{"formula": "Sr-doped antipolar orthorhombic Pbca HfO2 with 3.12% Sr on the cation sites and 1.56% charge-compensating O vacancies on the O sites", "case": "-1% biaxial strain relative to the polar phase's (111) plane, lowest-energy orientation for this phase, one Hf31SrO63 SQS cell", "xc": "r2SCAN+rVV10", "ECN(Sr)": 6.2, "mean bond length around Sr [Å]": 2.440, "ECN(Hf)": 6.7, "mean bond length around Hf [Å]": 2.125, "ECN(O)": 3.4, "mean bond length around O [Å]": 2.125}
{"formula": "Sr-doped antipolar orthorhombic Pbca ZrO2 with 3.12% Sr on the cation sites and 1.56% charge-compensating O vacancies on the O sites", "case": "+3% biaxial strain relative to the polar phase's (001) plane, lowest-energy orientation for this phase, one Zr31SrO63 SQS cell", "xc": "r2SCAN+rVV10", "ECN(Sr)": 6.3, "mean bond length around Sr [Å]": 2.497, "ECN(Zr)": 6.6, "mean bond length around Zr [Å]": 2.162, "ECN(O)": 3.3, "mean bond length around O [Å]": 2.161}